Simulation summary

orthorhombic Y2TiO5 (#62)
functional: DFT-r2SCAN
frequency of the strongest IR mode: 337 1/cm
absolute infrared intensity of the most intense band: 1893 km/mol
total IR intensity: 8323 km/mol
highest polar LO phonon frequency: 884 1/cm